Simulation summary

Q: What does harmonic transition-state theory on r2SCAN+rVV10//rev-vdW-DF2 give for Ti(CH<sub>3</sub>)Cl<sub>3</sub>* + SiCl<sub>3</sub>* -> Ti(CH<sub>3</sub>)Cl<sub>2</sub>* + SiCl<sub>4</sub>* on Si-terminated C54-TiSi<sub>2</sub> (111) (remark: the same calculation in rev-vdW-DF2 missed its lab check on barriers; only an estimate, as no saddle converged)?
A: The log10 of the forward rate constant in s⁻¹ (200 °C, per site at unit coverages) is -2.5, the log10 of the forward rate constant in s⁻¹ (300 °C, per site at unit coverages) is 0.1 and the log10 of the forward rate constant in s⁻¹ (400 °C, per site at unit coverages) is 1.9.

Q: What does harmonic transition-state theory on RPBE//rev-vdW-DF2 give for the reaction Si(CH3)(CHCH2)* → SiCH3* + CH2CH* on Al-terminated θ-CuAl2(001)?
A: The log10 of the forward rate constant in s⁻¹ (200 °C) is 2.4, the log10 of the forward rate constant in s⁻¹ (300 °C) is 4.3, the log10 of the forward rate constant in s⁻¹ (400 °C) is 5.6 and the log10 of the backward rate constant in s⁻¹ (300 °C, per site at unit coverages) is 1.5.

Q: What does harmonic transition-state theory on r2SCAN+rVV10//rev-vdW-DF2 give for the reaction Ru(dmbd)(CO)3* → Ru(CO)3* + dmbd* on Ru(0001) precovered with 0.6 dmbd per nm² (1.59 nm² cell, dmbd: 2,3-dimethylbutadiene) (remark: the same calculation in rev-vdW-DF2 missed its lab check on clean surfaces' barriers; a ligand is bound by another atom than usual; DFT didn't follow the whole path; may be too fast, as any rise to the separated fragments isn't counted)?
A: The log10 of the forward rate constant in s⁻¹ (200 °C) is -2.1, the log10 of the forward rate constant in s⁻¹ (300 °C) is 0.6 and the log10 of the forward rate constant in s⁻¹ (400 °C) is 2.5.

Task: estimate the harmonic transition-state theory on rev-vdW-DF2 result for the reaction Ti(N(CH3)2)2Cl2* + H* → Ti(N(CH3)2)2Cl* + HCl* on Al-terminated γ-TiAl(110) (remark: this method missed its lab check on barriers).
Answer: log10 of the forward rate constant in s⁻¹ (200 °C, per site at unit coverages) -11.3, log10 of the forward rate constant in s⁻¹ (300 °C, per site at unit coverages) -6.9, log10 of the forward rate constant in s⁻¹ (400 °C, per site at unit coverages) -3.8 and log10 of the backward rate constant in s⁻¹ (300 °C, per site at unit coverages) 6.4

Q: What does harmonic transition-state theory on r2SCAN+rVV10//rev-vdW-DF2 give for SiF<sub>2</sub>N(CH<sub>3</sub>)<sub>2</sub>* -> SiFN(CH<sub>3</sub>)<sub>2</sub>* + F* on PtSi(011) with Si termination, in the b < a < c setting (remark: the same calculation in rev-vdW-DF2 missed its lab check on barriers)?
A: The log10 of the forward rate constant in s⁻¹ (200 °C) is 2.5, the log10 of the forward rate constant in s⁻¹ (300 °C) is 4.4, the log10 of the forward rate constant in s⁻¹ (400 °C) is 5.7 and the log10 of the backward rate constant in s⁻¹ (300 °C, per site at unit coverages) is 3.2.

Task: estimate the harmonic transition-state theory on rev-vdW-DF2 result for the reaction Ru(acac)2(CO)* → Ru(acac)(CO)* + acac* on Al-terminated RuAl(100) (acac: acetylacetonate) (remark: this method missed its lab check on barriers; no saddle was found on the path).
Answer: log10 of the forward rate constant in s⁻¹ (200 °C) 8.9, log10 of the forward rate constant in s⁻¹ (300 °C) 9.6, log10 of the forward rate constant in s⁻¹ (400 °C) 10.1 and log10 of the backward rate constant in s⁻¹ (300 °C, per site at unit coverages) 7.8

Q: What does harmonic transition-state theory on optB88-vdW//rev-vdW-DF2 give for the reaction SiHN(CH3)2* → N(CH3)2* + SiH* on Si-terminated MnP-type RhSi(011) (axes b < a < c) (remark: the same calculation in rev-vdW-DF2 missed its lab check on barriers)?
A: The log10 of the forward rate constant in s⁻¹ (200 °C) is 7.8, the log10 of the forward rate constant in s⁻¹ (300 °C) is 8.8, the log10 of the forward rate constant in s⁻¹ (400 °C) is 9.6 and the log10 of the backward rate constant in s⁻¹ (300 °C, per site at unit coverages) is 11.5.

Q: What does harmonic transition-state theory on r2SCAN+rVV10//rev-vdW-DF2 give for CH<sub>2</sub>C* → CHC* + H* on Ir(111) already carrying 7.8 × 10¹⁴ O adatoms/cm² (1.03 nm² cell) (remark: the same calculation in rev-vdW-DF2 missed its lab check on clean surfaces' barriers)?
A: The log10 of the forward rate constant in s⁻¹ (200 °C) is -5.2, the log10 of the forward rate constant in s⁻¹ (300 °C) is -1.9, the log10 of the forward rate constant in s⁻¹ (400 °C) is 0.5 and the log10 of the backward rate constant in s⁻¹ (300 °C, per site at unit coverages) is 7.0.

Q: What does harmonic transition-state theory on RPBE//rev-vdW-DF2 give for the reaction C2H4* → 2 CH2* on Si-terminated CoSi2(111) (remark: the barrier may be too low, as DFT didn't follow the whole path)?
A: The log10 of the forward rate constant in s⁻¹ (200 °C) is 5.4, the log10 of the forward rate constant in s⁻¹ (300 °C) is 6.8, the log10 of the forward rate constant in s⁻¹ (400 °C) is 7.7, the log10 of the backward rate constant in s⁻¹ (300 °C, per site at unit coverages) is 6.2 and the log10 of the reaction probability per collision from the gas (300 °C) is -9.7.

Q: What does harmonic transition-state theory on optB88-vdW//rev-vdW-DF2 give for the bond scission of adsorbed CH<sub>3</sub>CHNH that gives CH<sub>3</sub>CNH* and H* on rhodium (111) (remark: the same calculation in rev-vdW-DF2 missed its lab check on barriers)?
A: The log10 of the forward rate constant in s⁻¹ (200 °C) is 9.3, the log10 of the forward rate constant in s⁻¹ (300 °C) is 10.0, the log10 of the forward rate constant in s⁻¹ (400 °C) is 10.5, the log10 of the backward rate constant in s⁻¹ (300 °C, per site at unit coverages) is 6.1 and the log10 of the reaction probability per collision from the gas (300 °C) is 0.0.

Q: What does harmonic transition-state theory on RPBE//rev-vdW-DF2 give for *SiHBr<sub>2</sub> → *SiBr<sub>2</sub> + *H on t-WSi<sub>2</sub>(112) (tetragonal phase, Si-terminated)?
A: The log10 of the forward rate constant in s⁻¹ (200 °C) is 6.9, the log10 of the forward rate constant in s⁻¹ (300 °C) is 7.8, the log10 of the forward rate constant in s⁻¹ (400 °C) is 8.5 and the log10 of the backward rate constant in s⁻¹ (300 °C, per site at unit coverages) is 6.1.

Task: estimate the harmonic transition-state theory on optB88-vdW//rev-vdW-DF2 result for the elementary step CH<sub>2</sub>CCH<sub>2</sub>* → CH<sub>2</sub>CCH* + H* at the Al/Rh-terminated (110) surface of RhAl (remark: the same calculation in rev-vdW-DF2 missed its lab check on barriers).
Answer: log10 of the forward rate constant in s⁻¹ (200 °C) 4.8, log10 of the forward rate constant in s⁻¹ (300 °C) 6.4, log10 of the forward rate constant in s⁻¹ (400 °C) 7.4, log10 of the backward rate constant in s⁻¹ (300 °C, per site at unit coverages) 3.9 and log10 of the reaction probability per collision from the gas (300 °C) 0.0

Q: What does harmonic transition-state theory on optB88-vdW//rev-vdW-DF2 give for the reaction CH3CH* → CH2CH* + H* on Ni/Si-terminated NiSi(010) (axes b < a < c) (remark: the same calculation in rev-vdW-DF2 missed its lab check on barriers; the barrier may be too low, as DFT didn't follow the whole path)?
A: The log10 of the forward rate constant in s⁻¹ (200 °C) is 0.9, the log10 of the forward rate constant in s⁻¹ (300 °C) is 2.8, the log10 of the forward rate constant in s⁻¹ (400 °C) is 4.2 and the log10 of the backward rate constant in s⁻¹ (300 °C, per site at unit coverages) is 3.9.

Task: estimate the harmonic transition-state theory on RPBE//rev-vdW-DF2 result for the elementary step CH<sub>2</sub>CHC* → CHCHC* + H* at the Al/Sc-terminated (111) surface of Al<sub>3</sub>Sc.
Answer: log10 of the forward rate constant in s⁻¹ (200 °C) 7.2, log10 of the forward rate constant in s⁻¹ (300 °C) 8.1, log10 of the forward rate constant in s⁻¹ (400 °C) 8.8 and log10 of the backward rate constant in s⁻¹ (300 °C, per site at unit coverages) 6.7

Q: What does harmonic transition-state theory on RPBE//rev-vdW-DF2 give for the splitting of Al(C<sub>2</sub>H<sub>5</sub>)<sub>2</sub>(CH<sub>3</sub>O)* into Al(C<sub>2</sub>H<sub>5</sub>)<sub>2</sub>* and CH<sub>3</sub>O* on the Al<sub>3</sub>Ta(110) surface with aluminum as the outermost layer?
A: The log10 of the forward rate constant in s⁻¹ (200 °C) is 8.2, the log10 of the forward rate constant in s⁻¹ (300 °C) is 9.0, the log10 of the forward rate constant in s⁻¹ (400 °C) is 9.5, the log10 of the backward rate constant in s⁻¹ (300 °C, per site at unit coverages) is 10.9 and the log10 of the reaction probability per collision from the gas (300 °C) is -3.3.

Q: What does harmonic transition-state theory on rev-vdW-DF2 give for the surface reaction cyclo[C(CH<sub>2</sub>CH<sub>3</sub>)(SiCl)CHCHCHCH](ads) → EtCp(ads) + SiCl(ads) on Ni-terminated δ-Ni<sub>2</sub>Si(100) (b < a < c setting) (remark: this method missed its lab check on barriers; a lower path, on which other bonds change too, may exist)?
A: The log10 of the forward rate constant in s⁻¹ (200 °C) is 4.5, the log10 of the forward rate constant in s⁻¹ (300 °C) is 6.1, the log10 of the forward rate constant in s⁻¹ (400 °C) is 7.1 and the log10 of the backward rate constant in s⁻¹ (300 °C, per site at unit coverages) is 2.6.

Task: estimate the harmonic transition-state theory on rev-vdW-DF2 result for the elementary step CH<sub>3</sub>NCH<sub>2</sub>* → CH<sub>3</sub>NCH* + H* on β-Mo<sub>2</sub>N(001) (Mo/N termination) (remark: this method missed its lab check on barriers).
Answer: log10 of the forward rate constant in s⁻¹ (200 °C) 10.1, log10 of the forward rate constant in s⁻¹ (300 °C) 10.6, log10 of the forward rate constant in s⁻¹ (400 °C) 11.0, log10 of the backward rate constant in s⁻¹ (300 °C, per site at unit coverages) 8.5 and log10 of the reaction probability per collision from the gas (300 °C) 0.0

Q: What does harmonic transition-state theory on optB88-vdW//rev-vdW-DF2 give for the TaN(10-11) surface reaction CH<sub>3</sub>CHCH<sub>2</sub>* → CH<sub>3</sub>CHCH* + H* (ε phase, N-terminated slab) (remark: the same calculation in rev-vdW-DF2 missed its lab check on barriers)?
A: The log10 of the forward rate constant in s⁻¹ (200 °C) is 6.7, the log10 of the forward rate constant in s⁻¹ (300 °C) is 7.9, the log10 of the forward rate constant in s⁻¹ (400 °C) is 8.8, the log10 of the backward rate constant in s⁻¹ (300 °C, per site at unit coverages) is 2.8 and the log10 of the reaction probability per collision from the gas (300 °C) is 0.0.

Task: estimate the harmonic transition-state theory on optB88-vdW//rev-vdW-DF2 result for the reaction CpH* → (Cp)* + H* on Ni(111) (remark: the same calculation in rev-vdW-DF2 missed its lab check on barriers).
Answer: log10 of the forward rate constant in s⁻¹ (200 °C) 10.3, log10 of the forward rate constant in s⁻¹ (300 °C) 10.8, log10 of the forward rate constant in s⁻¹ (400 °C) 11.2, log10 of the backward rate constant in s⁻¹ (300 °C, per site at unit coverages) 4.7 and log10 of the reaction probability per collision from the gas (300 °C) 0.0

Q: What does harmonic transition-state theory on r2SCAN+rVV10//rev-vdW-DF2 give for the reaction CH3CCH* + O* → CH3CC* + OH* on Mo(321) (remark: the same calculation in rev-vdW-DF2 missed its lab check on barriers)?
A: The log10 of the forward rate constant in s⁻¹ (200 °C, per site at unit coverages) is -2.4, the log10 of the forward rate constant in s⁻¹ (300 °C, per site at unit coverages) is 0.3, the log10 of the forward rate constant in s⁻¹ (400 °C, per site at unit coverages) is 2.3 and the log10 of the backward rate constant in s⁻¹ (300 °C, per site at unit coverages) is 3.7.

Task: estimate the harmonic transition-state theory on rev-vdW-DF2 result for the elementary step CH<sub>3</sub>CH<sub>2</sub>CH<sub>2</sub>* → CH<sub>3</sub>CHCH<sub>2</sub>* + H* at the Co/Si-terminated (100) surface of CoSi (remark: this method missed its lab check on barriers).
Answer: log10 of the forward rate constant in s⁻¹ (200 °C) 6.8, log10 of the forward rate constant in s⁻¹ (300 °C) 8.0, log10 of the forward rate constant in s⁻¹ (400 °C) 8.8 and log10 of the backward rate constant in s⁻¹ (300 °C, per site at unit coverages) 7.9

Q: What does harmonic transition-state theory on rev-vdW-DF2 give for CH<sub>3</sub>CH(CH<sub>2</sub>)NC(CH<sub>3</sub>)NCH(CH<sub>3</sub>)CH<sub>3</sub>(ads) → CH<sub>3</sub>CH(CH<sub>3</sub>)NC(CH<sub>3</sub>)N(ads) + CH<sub>3</sub>CHCH<sub>2</sub>(ads) on mixed-terminated (Al/Ni) NiAl(110) (remark: this method missed its lab check on barriers)?
A: The log10 of the forward rate constant in s⁻¹ (200 °C) is 5.7, the log10 of the forward rate constant in s⁻¹ (300 °C) is 7.1, the log10 of the forward rate constant in s⁻¹ (400 °C) is 8.1 and the log10 of the backward rate constant in s⁻¹ (300 °C, per site at unit coverages) is 2.9.

Q: What does harmonic transition-state theory on optB88-vdW//rev-vdW-DF2 give for the reaction CO2* → CO* + O* on Si-terminated tetragonal MoSi2(112) (remark: the same calculation in rev-vdW-DF2 missed its lab check on barriers)?
A: The log10 of the forward rate constant in s⁻¹ (200 °C) is 7.8, the log10 of the forward rate constant in s⁻¹ (300 °C) is 8.9, the log10 of the forward rate constant in s⁻¹ (400 °C) is 9.7, the log10 of the backward rate constant in s⁻¹ (300 °C, per site at unit coverages) is 6.5 and the log10 of the reaction probability per collision from the gas (300 °C) is -0.7.

Q: What does harmonic transition-state theory on RPBE//rev-vdW-DF2 give for adsorbed NH<sub>3</sub> + adsorbed Cl → adsorbed NH<sub>2</sub> + adsorbed HCl on Si-terminated NiSi<sub>2</sub>(111) (remark: a lower minimum lies just before the saddle)?
A: The log10 of the forward rate constant in s⁻¹ (200 °C, per site at unit coverages) is 5.7, the log10 of the forward rate constant in s⁻¹ (300 °C, per site at unit coverages) is 7.3 and the log10 of the forward rate constant in s⁻¹ (400 °C, per site at unit coverages) is 8.4.

Task: estimate the harmonic transition-state theory on r2SCAN+rVV10//rev-vdW-DF2 result for the reaction Mo(PF3)6* → Mo(PF3)5* + PF3* on Si-terminated Mo3Si(110) (remark: the same calculation in rev-vdW-DF2 missed its lab check on barriers).
Answer: log10 of the forward rate constant in s⁻¹ (200 °C) -1.7, log10 of the forward rate constant in s⁻¹ (300 °C) 0.9, log10 of the forward rate constant in s⁻¹ (400 °C) 2.8 and log10 of the reaction probability per collision from the gas (300 °C) -12.2

Q: What does harmonic transition-state theory on optB88-vdW//rev-vdW-DF2 give for the reaction SiBr2Cl* → SiBr2* + Cl* on Si-terminated Mo5Si3(110) (remark: the same calculation in rev-vdW-DF2 missed its lab check on barriers; further bonds break past the saddle)?
A: The log10 of the forward rate constant in s⁻¹ (200 °C) is 10.1, the log10 of the forward rate constant in s⁻¹ (300 °C) is 10.6, the log10 of the forward rate constant in s⁻¹ (400 °C) is 10.9 and the log10 of the backward rate constant in s⁻¹ (300 °C, per site at unit coverages) is 2.7.

Q: What does harmonic transition-state theory on RPBE//rev-vdW-DF2 give for the splitting of Ti(CH<sub>3</sub>)Cl* into TiCl* and CH<sub>3</sub>* on the Al<sub>3</sub>Ti(110) surface with aluminum as the outermost layer?
A: The log10 of the forward rate constant in s⁻¹ (200 °C) is 7.0, the log10 of the forward rate constant in s⁻¹ (300 °C) is 8.2, the log10 of the forward rate constant in s⁻¹ (400 °C) is 9.0 and the log10 of the backward rate constant in s⁻¹ (300 °C, per site at unit coverages) is 8.5.

Q: What does harmonic transition-state theory on r2SCAN+rVV10//rev-vdW-DF2 give for the reaction Al(CH3)3Cl* + Ir(CO)3* → Ir(CH3)(CO)3* + Al(CH3)2Cl* on Al/Ir-terminated IrAl(110) (remark: the same calculation in rev-vdW-DF2 missed its lab check on barriers; only an estimate, as no saddle converged)?
A: The log10 of the forward rate constant in s⁻¹ (200 °C, per site at unit coverages) is 2.1, the log10 of the forward rate constant in s⁻¹ (300 °C, per site at unit coverages) is 3.7, the log10 of the forward rate constant in s⁻¹ (400 °C, per site at unit coverages) is 4.8 and the log10 of the backward rate constant in s⁻¹ (300 °C, per site at unit coverages) is -3.9.

Task: estimate the harmonic transition-state theory on rev-vdW-DF2 result for the reaction acac* + NH3* → Hacac* + NH2* on Pt(111) (Hacac: acetylacetone (enol), acac: acetylacetonate) (remark: this method missed its lab check on barriers; the barrier may be too low, as DFT didn't follow the whole path).
Answer: log10 of the forward rate constant in s⁻¹ (200 °C, per site at unit coverages) 2.6, log10 of the forward rate constant in s⁻¹ (300 °C, per site at unit coverages) 4.3, log10 of the forward rate constant in s⁻¹ (400 °C, per site at unit coverages) 5.5 and log10 of the backward rate constant in s⁻¹ (300 °C, per site at unit coverages) 8.1

Task: estimate the harmonic transition-state theory on rev-vdW-DF2 result for Si(CH<sub>3</sub>)(CHCH<sub>2</sub>)(a) → SiCHCH<sub>2</sub>(a) + CH<sub>3</sub>(a) on the copper (111) surface (remark: this method missed its lab check on barriers).
Answer: log10 of the forward rate constant in s⁻¹ (200 °C) 0.3, log10 of the forward rate constant in s⁻¹ (300 °C) 2.5, log10 of the forward rate constant in s⁻¹ (400 °C) 4.1 and log10 of the backward rate constant in s⁻¹ (300 °C, per site at unit coverages) 9.3

Task: estimate the harmonic transition-state theory on r2SCAN+rVV10//rev-vdW-DF2 result for the reaction HfI3* → HfI2* + I* on Si-terminated HfSi(210) (axes b < c < a) (remark: the same calculation in rev-vdW-DF2 missed its lab check on barriers).
Answer: log10 of the forward rate constant in s⁻¹ (200 °C) 6.0, log10 of the forward rate constant in s⁻¹ (300 °C) 7.1, log10 of the forward rate constant in s⁻¹ (400 °C) 7.9 and log10 of the backward rate constant in s⁻¹ (300 °C, per site at unit coverages) 12.8

Task: estimate the harmonic transition-state theory on rev-vdW-DF2 result for the reaction W(CH3)* → W(CH2)* + H* on W(110) (remark: this method missed its lab check on barriers).
Answer: log10 of the forward rate constant in s⁻¹ (200 °C) 8.5, log10 of the forward rate constant in s⁻¹ (300 °C) 9.0, log10 of the forward rate constant in s⁻¹ (400 °C) 9.4 and log10 of the backward rate constant in s⁻¹ (300 °C, per site at unit coverages) 5.9